We ran RPBE on Sc diffusion in bulk Ru (remark: the same calculation in r2SCAN missed its lab check) and found that its migration barrier of the pair of substitutional Sc and a vacancy on Ru sites is 2.15 eV.